{"compound": "monoclinic hafnium(IV) oxide", "system": "N interstitial neighboring a Nb atom occupying a Hf lattice site, charge -1, spin 1/2, about C1 symmetry, nucleus: Hf with 7 O at 2.05 to 2.24 Å, 4.09 Å from the atom with the most spin", "method": "r²SCAN on HSE06 geometries", "remark": "hardly checked against measurements for such a metal; this charge is never the stable one; the isotropic part lacks core polarization", "isotropic ¹⁷⁷Hf hyperfine coupling a [MHz]": 6.35, "axial ¹⁷⁷Hf hyperfine coupling b (A∥ = a + 2b) [MHz]": 0.57}